First-principles data

YPSe₂S₂ [P1̄]; r²SCAN+rVV10; slope of E_g versus pressure: -123 meV/GPa; theoretical band-gap deformation potential dE_g/d ln V: 2.23 eV; theoretical slope of the minimum direct gap vs. ln(V/V_0): 2.37 eV; K: 18.1 GPa